DFT results

compound & symmetry & case & functional & result \\
\hline
GdYScSbO₇ & Imma & at 300 K & DFT-r2SCAN & lattice component of thermal conductivity (κ_l) 2.3 W/m-K; isotopically pure lattice thermal conductivity 2.3 W/m-K; phonon thermal conductivity for a grain size of 100 nm 1.9 W/m-K; thermal diffusivity due to phonons 0.91 mm²/s; volumetric heat capacity at constant volume 2.52 MJ/(m³ K); heat-capacity-weighted mean anharmonic linewidth relative to frequency (%) 4.9 \\
Sr₃Ca₅Te₈ & R3̄m & at 300 K & r2SCAN+rVV10 & a-axis lattice thermal conductivity 5.4 W/m-K; κ_L,b 5.4 W/m-K; c-axis lattice thermal conductivity 6.4 W/m-K \\
CrMoS₄ & P6̄m2 & at 600 K & r2SCAN+rVV10 & a-axis lattice thermal conductivity 37 W/m-K; κ_L,b 37 W/m-K; c-axis lattice thermal conductivity 1.1 W/m-K \\
BaAl₂Se₂S₂ & Cccm & at 300 K & r2SCAN+rVV10 & lattice component of thermal conductivity (κ_l) 2.7 W/m-K; isotopically pure lattice thermal conductivity 2.8 W/m-K; phonon thermal conductivity for a grain size of 100 nm 1.9 W/m-K; thermal diffusivity due to phonons 2.0 mm²/s; volumetric heat capacity at constant volume 1.37 MJ/(m³ K); heat-capacity-weighted mean anharmonic linewidth relative to frequency (%) 1.7 \\
MgCd₃Te₄ & I4̄2m & at 300 K & r2SCAN+rVV10 & a-axis lattice thermal conductivity 4.1 W/m-K; κ_L,b 4.1 W/m-K; c-axis lattice thermal conductivity 3.8 W/m-K \\
YCuO₃ & Pnma & at 300 K & DFT-r2SCAN & lattice component of thermal conductivity (κ_l) 9.4 W/m-K; isotopically pure lattice thermal conductivity 9.5 W/m-K; phonon thermal conductivity for a grain size of 100 nm 6.4 W/m-K; thermal diffusivity due to phonons 3.3 mm²/s; volumetric heat capacity at constant volume 2.87 MJ/(m³ K); heat-capacity-weighted mean anharmonic linewidth relative to frequency (%) 1.3 \\
BaCo₄Sb₂O₁₂ & I4/m & at 300 K & r2SCAN+U & lattice component of thermal conductivity (κ_l) 11 W/m-K; isotopically pure lattice thermal conductivity 12 W/m-K; phonon thermal conductivity for a grain size of 100 nm 7.0 W/m-K; thermal diffusivity due to phonons 4.4 mm²/s; volumetric heat capacity at constant volume 2.58 MJ/(m³ K); heat-capacity-weighted mean anharmonic linewidth relative to frequency (%) 0.59 \\
Ca₃Ni₃PdO₈ & R3̄m & at 600 K & r2SCAN+U & lattice component of thermal conductivity (κ_l) 4.6 W/m-K; isotopically pure lattice thermal conductivity 4.6 W/m-K; phonon thermal conductivity for a grain size of 100 nm 3.5 W/m-K; thermal diffusivity due to phonons 1.4 mm²/s; volumetric heat capacity at constant volume 3.34 MJ/(m³ K); heat-capacity-weighted mean anharmonic linewidth relative to frequency (%) 3.9 \\
KAuS & Cmcm & at 300 K & r2SCAN+rVV10 & lattice component of thermal conductivity (κ_l) 1.5 W/m-K; isotopically pure lattice thermal conductivity 1.5 W/m-K; phonon thermal conductivity for a grain size of 100 nm 1.2 W/m-K; thermal diffusivity due to phonons 0.98 mm²/s; volumetric heat capacity at constant volume 1.49 MJ/(m³ K); heat-capacity-weighted mean anharmonic linewidth relative to frequency (%) 4.2 \\
GaAl₃N₄ & P4̄3m & at 300 K & DFT-r2SCAN & lattice component of thermal conductivity (κ_l) 120 W/m-K; isotopically pure lattice thermal conductivity 130 W/m-K; phonon thermal conductivity for a grain size of 100 nm 44 W/m-K; thermal diffusivity due to phonons 51 mm²/s; volumetric heat capacity at constant volume 2.43 MJ/(m³ K); heat-capacity-weighted mean anharmonic linewidth relative to frequency (%) 0.25 \\
Mg₂Cd₂TeSe₃ & C2 & at 300 K & r2SCAN+rVV10 & lattice component of thermal conductivity (κ_l) 4.4 W/m-K; isotopically pure lattice thermal conductivity 4.5 W/m-K; phonon thermal conductivity for a grain size of 100 nm 2.2 W/m-K; thermal diffusivity due to phonons 3.2 mm²/s; volumetric heat capacity at constant volume 1.36 MJ/(m³ K); heat-capacity-weighted mean anharmonic linewidth relative to frequency (%) 1.4 \\
Ca₃MgMnO₆ & R3̄c & at 300 K & r2SCAN+U & a-axis lattice thermal conductivity 6.1 W/m-K; κ_L,b 6.1 W/m-K; c-axis lattice thermal conductivity 9.5 W/m-K \\
MnGeTeO₆ & P3̄1c & at 300 K & r2SCAN+U & a-axis lattice thermal conductivity 13 W/m-K; κ_L,b 13 W/m-K; c-axis lattice thermal conductivity 5.6 W/m-K \\
Mg₄SnGe & R3̄m & at 300 K & DFT-r2SCAN & lattice component of thermal conductivity (κ_l) 5.7 W/m-K; isotopically pure lattice thermal conductivity 6.0 W/m-K; phonon thermal conductivity for a grain size of 100 nm 4.0 W/m-K; thermal diffusivity due to phonons 3.5 mm²/s; volumetric heat capacity at constant volume 1.64 MJ/(m³ K); heat-capacity-weighted mean anharmonic linewidth relative to frequency (%) 1.3 \\
Y₃FeO₆ & Cmc2₁ & at 600 K & r2SCAN+U & lattice component of thermal conductivity (κ_l) 2.9 W/m-K; isotopically pure lattice thermal conductivity 2.9 W/m-K; phonon thermal conductivity for a grain size of 100 nm 2.4 W/m-K; thermal diffusivity due to phonons 0.99 mm²/s; volumetric heat capacity at constant volume 2.92 MJ/(m³ K); heat-capacity-weighted mean anharmonic linewidth relative to frequency (%) 4.1 \\
MgZrSe3 & P21/m & at 600 K & r2SCAN+rVV10 & a-axis lattice thermal conductivity 0.86 W/m-K; κ_L,b 1.7 W/m-K; c-axis lattice thermal conductivity 1.2 W/m-K \\
AgP₁₅ & P1̄ & at 600 K & r2SCAN+rVV10 & lattice component of thermal conductivity (κ_l) 1.5 W/m-K; isotopically pure lattice thermal conductivity 1.5 W/m-K; phonon thermal conductivity for a grain size of 100 nm 1.3 W/m-K; thermal diffusivity due to phonons 0.78 mm²/s; volumetric heat capacity at constant volume 1.95 MJ/(m³ K); heat-capacity-weighted mean anharmonic linewidth relative to frequency (%) 3.6 \\
Li₈TaNb₇O₂₄ & R3 & at 600 K & DFT-r2SCAN & a-axis lattice thermal conductivity 2.1 W/m-K; κ_L,b 2.1 W/m-K; c-axis lattice thermal conductivity 2.5 W/m-K \\
Ho₂Zn(SO₄)₂(TeO₃)₂ & P1̄ & at 300 K & DFT-r2SCAN & lattice component of thermal conductivity (κ_l) 1.6 W/m-K; isotopically pure lattice thermal conductivity 1.6 W/m-K; phonon thermal conductivity for a grain size of 100 nm 1.3 W/m-K; thermal diffusivity due to phonons 0.72 mm²/s; volumetric heat capacity at constant volume 2.19 MJ/(m³ K); heat-capacity-weighted mean anharmonic linewidth relative to frequency (%) 3.4 \\
SrAl₄Sb₂O₁₂ & I4/m & at 600 K & DFT-r2SCAN & lattice component of thermal conductivity (κ_l) 3.1 W/m-K; isotopically pure lattice thermal conductivity 3.1 W/m-K; phonon thermal conductivity for a grain size of 100 nm 2.7 W/m-K; thermal diffusivity due to phonons 0.93 mm²/s; volumetric heat capacity at constant volume 3.36 MJ/(m³ K); heat-capacity-weighted mean anharmonic linewidth relative to frequency (%) 2.6 \\
Sr₄CaS₅ & I4/mmm & at 600 K & r2SCAN+rVV10 & a-axis lattice thermal conductivity 4.6 W/m-K; κ_L,b 4.6 W/m-K; c-axis lattice thermal conductivity 3.4 W/m-K \\
SmCuS2 & P21/c & at 300 K & DFT-r2SCAN & lattice component of thermal conductivity (κ_l) 1.8 W/m-K; isotopically pure lattice thermal conductivity 1.8 W/m-K; phonon thermal conductivity for a grain size of 100 nm 1.3 W/m-K; thermal diffusivity due to phonons 0.88 mm²/s; volumetric heat capacity at constant volume 1.99 MJ/(m³ K); heat-capacity-weighted mean anharmonic linewidth relative to frequency (%) 4.6 \\
BaCaGe & P4/nmm & at 600 K & DFT-r2SCAN & lattice component of thermal conductivity (κ_l) 0.85 W/m-K; isotopically pure lattice thermal conductivity 0.86 W/m-K; phonon thermal conductivity for a grain size of 100 nm 0.76 W/m-K; thermal diffusivity due to phonons 0.71 mm²/s; volumetric heat capacity at constant volume 1.21 MJ/(m³ K); heat-capacity-weighted mean anharmonic linewidth relative to frequency (%) 6.2 \\
TaO(AsO4) & P4/n & at 300 K & DFT-r2SCAN & lattice component of thermal conductivity (κ_l) 10 W/m-K; isotopically pure lattice thermal conductivity 10 W/m-K; phonon thermal conductivity for a grain size of 100 nm 6.7 W/m-K; thermal diffusivity due to phonons 4.3 mm²/s; volumetric heat capacity at constant volume 2.40 MJ/(m³ K); heat-capacity-weighted mean anharmonic linewidth relative to frequency (%) 1.4 \\